We ran EAM (force field) on Ni5Fe3 [Pm] (remark: without LO-TO splitting) and found that its highest zone-center phonon frequency is 309 cm⁻¹.